1. rhombohedral PbCdSSe in #160: DFT (PBEsol) electron effective mass 0.27 m_0
2. cubic Al4As3P in #215: WC electron effective mass 0.30 m_0
3. orthorhombic SnGeSi6O16 in #69: DFT (PBE) electron effective mass 0.37 m_0
4. monoclinic HgMg5S4Se2 in #8: PW91 electron effective mass 0.22 m_0
5. monoclinic scandium indium nitride (Sc5InN6) in #12: DFT (PBEsol) electron effective mass 0.25 m_0
6. trigonal copper indium scandium oxide (Cu2InScO4) in #164: DFT (PBEsol) electron effective mass 0.49 m_0
7. monoclinic Mg4I5Br3 in #8: DFT-LDA electron effective mass 0.24 m_0
8. CdSnPbCl6 in P312: LDA (VWN) electron effective mass 0.36 m_0